DFT results

* La3ScO6 (Ia-3), temperature: 300: DFT-r2SCAN lattice thermal conductivity along the most conductive direction at 300 K (r2SCAN) 2.63 W m-1 K-1, average lattice thermal conductivity κL at 300 K without isotope scattering (Boltzmann transport equation, r2SCAN) 2.63 W m-1 K-1, four-phonon (4ph) share of scattering among the phonons responsible for heat transport at 300 K from the Peierls–Boltzmann equation in r2SCAN 3.9 %, phonon MFP at 50% of cumulative κL at 300 K from the Boltzmann transport equation with r2SCAN 29.4 nm, κL along a at 300 K (BTE, r2SCAN) 2.63 W m-1 K-1, b-axis κl at T = 300 K obtained by solving the BTE with the r²SCAN functional 2.63 W m-1 K-1
* rhombohedral Sc6MoO12 (#148): DFT-r2SCAN lattice thermal conductivity along the most conductive direction at 300 K (r2SCAN) 5.77 W m-1 K-1
* orthorhombic Ca5Ga2As6 (#55): DFT-r2SCAN lattice thermal conductivity along the most conductive direction at 300 K (r2SCAN) 3.82 W m-1 K-1
* tetragonal LaVO4 (#141): DFT-r2SCAN lattice thermal conductivity along the most conductive direction at 300 K (r2SCAN) 9.96 W m-1 K-1